DFT results

| crystal | space group | system | functional | remark | mean phonon-defect scattering rate τ⁻¹ at 2 THz from the force-constant perturbation VK alone [ns⁻¹] | mean phonon-defect scattering rate τ⁻¹ at 3 THz from the force-constant perturbation VK alone [ns⁻¹] | mean phonon-defect scattering rate τ⁻¹ at 4 THz from the force-constant perturbation VK alone [ns⁻¹] | mean phonon-defect scattering rate τ⁻¹ at 6 THz from the force-constant perturbation VK alone [ns⁻¹] | mean phonon-defect scattering rate τ⁻¹ at 8 THz from the force-constant perturbation VK alone [ns⁻¹] | mean phonon-defect scattering rate τ⁻¹ at 12 THz from the force-constant perturbation VK alone [ns⁻¹] |
|---|---|---|---|---|---|---|---|---|---|---|
| 3C-SiC | F-43m | Co on Si's site, charge +1, no free-carrier scattering, 1e20 defects/cm³ | r2SCAN + T-matrix and Boltzmann transport | this method missed its lab check on dopants that give free carriers; the defect's scattering is probably a little low | 0.048 | 0.25 | 0.84 | 4.2 | 21 | 42 |